Calculated properties

ordered Si0.5Ge0.5 (Amm2) by r2SCAN → lowest zone-centre optic mode frequency (negative when imaginary) 76.73 cm-1
TaN (P-62m), +1.6% biaxial strain in the (0001) plane by HSE06 → lowest zone-centre optic mode frequency (negative when imaginary) 151.0 cm-1
MgTiRuIr (F-43m), -2% biaxial strain in the (111) plane by PET-MAD-S 1.6 (machine-learned potential) → lowest zone-centre optic mode frequency (negative when imaginary) 175.4 cm-1
YGe3 (Cmcm) by rev-vdW-DF2 → lowest zone-centre optic mode frequency (negative when imaginary) 55.82 cm-1
BiTeS (C2/m) by LDA → lowest zone-centre optic mode frequency (negative when imaginary) 33.02 cm-1
MgScPt (Cmcm), -4.5% biaxial strain in the (001) plane, other dimensions held by HSE06 → lowest zone-centre optic mode frequency (negative when imaginary) 73.05 cm-1
BaCu2SiS4 (I-42m), on the lattice of SrCu2SiS4 by PBEsol → lowest zone-centre optic mode frequency (negative when imaginary) 53.60 cm-1
YRh2NiB (P4/mmm) by HISS → lowest zone-centre optic mode frequency (negative when imaginary) 122.2 cm-1
Pb2GeTe2F2 (P-4m2) by PBEsol+SOC → lowest zone-centre optic mode frequency (negative when imaginary) 14.36 cm-1
TiAl2 (P6_222) by r2SCAN → lowest zone-centre optic mode frequency (negative when imaginary) -109.5 cm-1
MgCu2GeSe4 (I-42m), +3% uniaxial strain along [001], other dimensions held by r2SCAN → lowest zone-centre optic mode frequency (negative when imaginary) 64.25 cm-1
Ni2SnIn (P4/mmm) by optB88-vdW → lowest zone-centre optic mode frequency (negative when imaginary) 36.07 cm-1